Q: What does HISS give for an In dangling bond (backed by two P and one O) near the interface of Al2O3 on In-terminated InP(001) (0.4 Å into the InP from interface 1, the upper cation-terminated (001) face of InP against Al2O3) (remark: one site in one model; shallow levels aren't counted; includes a wider rearrangement of the stack)?
A: The lowest-energy charge state with the Fermi level at the InP valence band edge is 1 e and the equilibrium charge state with EF at the conduction band edge of InP is 0.00 e.